First-principles data

When SnB4O7 (Pmn21) is measured, the density is 4.44 g/cm³ (β, calculated from X-ray cell).
Q: What does DFT-r2SCAN give for tin tetraborate (SnB4O7) [Pmn2_1]?
A: The theoretical density is 4.44 g/cm³, the energy relative to competing phases is -1 meV per atom and the cohesive energy is 6.36 eV atom⁻¹.

Task: estimate the DFT-r2SCAN result for V3WNi2N [Fd-3m].
Answer: theoretical density 9.54 g/cm³, energy relative to competing phases 72 meV per atom, cohesive energy 5.65 eV atom⁻¹ and DOS(E_F) 0.41 per eV per atom